{"compound": "ordered Sn0.25Ge0.75", "space_group": "P3m1, #156", "method": "r2SCAN", "remark": "doubtful", "DOS near EF (about ±0.4 eV) [states/eV per atom]": 0.119}
{"compound": "WMoCuAl5", "space_group": "P4/mmm", "system": "neutral Mo-on-Cu antisite, 32-atom cell, from the pure elements", "method": "r2SCAN+rVV10", "remark": "doubtful: it includes the strain energy of another functional's geometry", "ΔEf [eV]": 1.56}
{"compound": "ScAl", "space_group": "R-3m, #166", "system": "zinc-for-aluminum substitution, +4.5% biaxial strain in the (111) plane, 1/16 doping", "method": "PBEsol", "DOS near EF (about ±0.4 eV) [states/eV per atom]": 0.593}
{"compound": "W2GeSi3", "space_group": "Amm2", "system": "(010) surface, 4.6 Å film", "method": "PBE", "surface formation energy [J/m2]": 2.00}
{"compound": "In3Sb3SeS5Te3", "system": "sheet", "method": "PBE+D3", "remark": "doubtful: it includes the strain energy of another functional's geometry", "mixing enthalpy ΔH_mix with respect to InSbSe2Te and InSbS2Te in the same 2D structure [meV per atom]": 4.445}
{"compound": "SrZn2Sb2", "space_group": "P-3m1, #164", "system": "(11-20)-oriented surface, slab thickness = 6.8 Å", "method": "r2SCAN+D4", "remark": "doubtful: it includes the strain energy of another functional's geometry", "surface formation energy [J/m2]": 0.59}
{"compound": "In2GaAlO6", "space_group": "R-3", "method": "SevenNet-0+D3(BJ) (machine-learned potential)", "lowest q = 0 optical phonon frequency ν_opt (minus sign if imaginary) [cm⁻¹]": 93.18}
{"compound": "InGa2AlO6", "space_group": "Cm, #8", "system": "neutral oxygen monovacancy (next to 2 Ga and 1 In), periodic cell with 30 atoms", "method": "HSE06@PBE", "calculated maximum bandgap in the neighbourhood of the Fermi energy [eV]": 2.862, "calculated energy of the lowest unoccupied state relative to the highest occupied state [eV]": 2.862}
{"compound": "ScLuO3", "space_group": "C2/m, #12", "method": "PBE", "cell length a [angstrom]": 12.82, "cell parameter along the b axis [angstrom]": 3.274, "cell length c [angstrom]": 6.387, "mass density [g/cm3]": 7.258, "mean nearest-neighbour distance [angstrom]": 2.128, "lattice angle β of the conventional cell [degrees]": 113.8}
{"compound": "CdZn5O6", "space_group": "P3m1, #156", "system": "copper-for-zinc substitution (site 1 of 5), 1/15 substitution", "method": "PBE", "cell length a [angstrom]": 3.315, "cell length c [angstrom]": 16.37, "⟨dNN⟩ (dopant site, 4-fold coordination) [angstrom]": 2.000, "change in average atomic volume [%]": -0.158}
{"compound": "As", "space_group": "Cmce, #64", "system": "2D sheet, 5-layer", "method": "PBEsol+D3(BJ)", "DOS near EF (about ±0.2 eV) [states/eV per atom]": 0.082}
{"compound": "Ti2NbN3", "space_group": "I4/mmm, #139", "method": "PBE", "remark": "doubtful: it includes the strain energy of another functional's geometry", "formation enthalpy [eV per atom]": -1.45}
{"compound": "α-LaS2", "space_group": "P21/c", "system": "Sb substituting for S (next to 5 La), 1 in 16", "method": "PBEsol", "substitution energy E_sub [eV]": 3.81}
{"compound": "hexagonal TaSi2", "system": "(0001)-oriented surface, slab thickness = 10.9 Å", "method": "LDA", "remark": "doubtful: it includes the strain energy of another functional's geometry", "surface formation energy [J/m2]": 2.82}
{"compound": "tetragonal CuZr2", "system": "(110)-oriented surface, slab thickness = 11.3 Å", "method": "PBEsol", "mean nearest-neighbour distance [angstrom]": 2.744, "extent of the slab's atomic coordinates along the surface normal [angstrom]": 8.868, "smallest interatomic separation [angstrom]": 2.712}
{"compound": "hcp Sc", "system": "(0001)-oriented surface, slab thickness = 20.3 Å", "method": "PBEsol", "mean nearest-neighbour distance [angstrom]": 3.137, "extent of the slab's atomic coordinates along the surface normal [angstrom]": 17.66, "smallest interatomic separation [angstrom]": 3.109}